Formula	Symmetry	Case	Functional	Remark	Result
monoclinic Ba1 Fe1 N3 (010)	No. 12	4.4 Å thin film	DFT-r2SCAN	doubtful: the cells may be in different spin or electronic states, so their differences needn't come from the stated change	work function φ 2.44 eV
orthorhombic Na1 O6 Sr1 Ta2	No. 65	neutral interstitial hydrogen, vs. pure elements, 30 atoms/cell	DFT-HSE06	doubtful: it includes the strain energy of another functional's geometry	defect formation energy 2.24 eV